Calculated properties

An ordered monolayer of the thiol C8H18S (R-SH → RS* + ½ H2, R = octyl) on bare (100)-oriented ZrN surface (3.18 molecules per square nanometre, with 1 in the computational cell) was studied in BEEF-vdW on rev-vdW-DF2 geometries (remark: not checked against measurements), where its reaction energy per molecule (from the uncoated surface and the gas, negative if favourable) equals -2.13 eV and its work function of the uncoated surface equals 2.70 eV.